Calculated properties

* Ba2LaCu5S6 (space group #12): r²SCAN frequency of the highest polar LO mode 380 cm⁻¹
* MgNiPdF6 (space group #102): r²SCAN+U and HSE06 frequency of the highest polar LO mode 555 cm⁻¹
* SrRuO4 (space group #88): PBEsol+U frequency of the highest polar LO mode 819 cm⁻¹
* Au2SnF8 (space group P-1): r²SCAN and r²SCAN+rVV10 frequency of the highest polar LO mode 675 cm⁻¹